Calculations on the reaction [C5HF6O2]* + Hf(NMe2)4 → NMe2* + [C5HF6O2]Hf(NMe2)3 (Hf(NMe2)4 = tetrakis(dimethylamido)hafnium) at a full inhibitor layer of hexafluoroacetylacetone (enol) (bound by Hhfac + NH2* → C5HO2F6* + NH3; 1.7 per nm²) on amorphous Si₃N₄, surface groups: 4.3 NH₂/nm² + 4.3 NH/nm² (1.16 nm² supercell, gas pressure 10 Pa) with transition-state theory on HSE06-D3(BJ)//r²SCAN+rVV10 (remark: not checked against measurements; its edge-sharing tetrahedra may be unusually reactive; one patch of a glass that a learned potential made; the slab has a lower form; with estimated vibrations) yield a log10 of the net rate per site in s⁻¹ at 150 °C, ignoring competing reactions of -28.9, a log10 of the net rate per site in s⁻¹ at 250 °C, ignoring competing reactions of -24.6 and a log10 of the net rate per site in s⁻¹ at 350 °C, ignoring competing reactions of -21.7. Calculations on the reaction C5H7O2* + H2 → Hacac + H* at a full inhibitor layer of acetylacetone (enol) (bound by Hacac + OH* → C5H7O2* + H2O; 3.3 per nm²) on OH-terminated amorphous HfO₂ (6.7 OH nm⁻²) (1.19 nm² supercell, gas pressure 10 Pa) with transition-state theory on HSE06-D3(BJ)//r²SCAN+rVV10 (remark: r2SCAN+rVV10 missed its lab check on layers' densities and losses; a lower path may exist; no saddle was found; one patch of a glass that a learned potential made; the loss may only thin the layer) yield a log10 of the net rate per site in s⁻¹ at 150 °C, ignoring competing reactions of -19.1, a log10 of the net rate per site in s⁻¹ at 250 °C, ignoring competing reactions of -13.8, a log10 of the net rate per site in s⁻¹ at 350 °C, ignoring competing reactions of -10.2 and a log10 of the net rate per site in s⁻¹ at 450 °C, ignoring competing reactions of -7.6. Calculations on the reaction [CHO2]* + Mo(CO)6 → [CHO2]Mo(CO)5* + CO at a full inhibitor layer of HCOOH (bound by HCOOH + OH* → CHO2* + H2O; 4.5 per nm²) on OH-terminated amorphous Al₂O₃ (7.2 OH nm⁻²) (1.11 nm² supercell, gas pressure 10 Pa) with transition-state theory on r²SCAN+rVV10 (remark: not checked against measurements; one patch of a glass that a learned potential made; the slab has a lower form; with estimated vibrations) yield a log10 of the net rate per site in s⁻¹ at 150 °C, ignoring competing reactions of -9.4, a log10 of the net rate per site in s⁻¹ at 250 °C, ignoring competing reactions of -7.6 and a log10 of the net rate per site in s⁻¹ at 350 °C, ignoring competing reactions of -6.3. With transition-state theory on r²SCAN+rVV10, we obtain for the reaction Hf(NMe2)4 → C8H23HfN4* + H* (by C-H scission; Hf(NMe2)4 = tetrakis(dimethylamido)hafnium) at a full inhibitor layer of trimethylamine (bound by NMe3 → C3H8N* + ½ H2; 3.4 per nm²) on bare W(110) slab (1.48 nm² supercell, gas pressure 10 Pa) (remark: not checked against measurements; an unconfirmed saddle; assumes that the H is carried off; the inhibitors move aside, over an unknown barrier; with estimated vibrations) a log10 of the net rate per site in s⁻¹ at 150 °C, ignoring competing reactions of -8.2, a log10 of the net rate per site in s⁻¹ at 250 °C, ignoring competing reactions of -8.0 and a log10 of the net rate per site in s⁻¹ at 350 °C, ignoring competing reactions of -7.8. With transition-state theory on rev-vdW-DF2//r²SCAN+rVV10, we obtain for the reaction O-H* + Hf(MeCp)2Me(OMe) → O-Hf(MeCp)2Me* + MeOH (Hf(MeCp)2Me(OMe) = methoxo(methyl)bis(methylcyclopentadienyl)hafnium) at a full inhibitor layer of acetic acid (bound by AcOH + OH* → C2H3O2* + H2O; 3.4 per nm²), less one molecule per cell, on OH-terminated amorphous SiO₂ (4.1 OH nm⁻²) (1.45 nm² supercell, gas pressure 10 Pa) (remark: not checked against measurements; one patch of a glass that a learned potential made; the slab has a lower form; with estimated vibrations) a log10 of the net rate per site in s⁻¹ at 150 °C, ignoring competing reactions of -4.0, a log10 of the net rate per site in s⁻¹ at 250 °C, ignoring competing reactions of -4.0 and a log10 of the net rate per site in s⁻¹ at 350 °C, ignoring competing reactions of -4.0. Calculations on the reaction Ru(dmbd)(CO)3 → Ru(dmbd)(CO)2* + CO* (Ru(dmbd)(CO)3 = tricarbonyl(2,3-dimethylbutadiene)ruthenium) at a full inhibitor layer of (dimethylamino)trimethylsilane (bound by SiMe3(NMe2) → SiC5H14N* + ½ H2; 1.9 per nm²) on bare Ru(0001) (1.57 nm² cell, gas at 10 Pa) with transition-state theory on optB88-vdW//r²SCAN+rVV10 (remark: not checked against measurements; from a constrained structure, not a true saddle; the inhibitors move aside, over an unknown barrier; the rate leaves out the wait in a deeper state, so may be far too fast; the top may be a constrained point on the way into the layer; with estimated vibrations) yield a log10 of the net rate per site in s⁻¹ at 150 °C, ignoring competing reactions of -8.9, a log10 of the net rate per site in s⁻¹ at 250 °C, ignoring competing reactions of -7.7 and a log10 of the net rate per site in s⁻¹ at 350 °C, ignoring competing reactions of -6.8. With transition-state theory on r²SCAN+rVV10, we obtain for the reaction Ru(EtCp)2 → Ru(EtCp)* + EtCp* (Ru(EtCp)2 = bis(ethylcyclopentadienyl)ruthenium) at a full inhibitor layer of acetic acid (bound by AcOH → C2H3O2* + ½ H2; 6.7 per nm²), less one molecule per cell, on bare Cu(111) slab (1.48 nm² supercell, gas pressure 10 Pa) (remark: not checked against measurements; a product has no bond to the surface, and might desorb; an unconfirmed saddle; the inhibitors move aside, over an unknown barrier; the product can fall back, so it assumes a further step that takes 1 s; with estimated vibrations) a log10 of the net rate per site in s⁻¹ at 150 °C, ignoring competing reactions of -32.8, a log10 of the net rate per site in s⁻¹ at 250 °C, ignoring competing reactions of -29.0 and a log10 of the net rate per site in s⁻¹ at 350 °C, ignoring competing reactions of -26.4. With transition-state theory on r²SCAN+rVV10, we obtain for the reaction OH* + aniline → NHPh* + H2O on OH-terminated amorphous TiO₂ (4.1 OH nm⁻²) (1.46 nm² supercell, gas pressure 10 Pa) (remark: this method missed its lab check on sticking probabilities; one patch of a glass that a learned potential made) a log10 of the net rate per site in s⁻¹ at 150 °C, ignoring competing reactions of 0.7, a log10 of the net rate per site in s⁻¹ at 250 °C, ignoring competing reactions of 0.9, a log10 of the net rate per site in s⁻¹ at 350 °C, ignoring competing reactions of 0.6 and a log10 of the net rate per site in s⁻¹ at 450 °C, ignoring competing reactions of 0.4.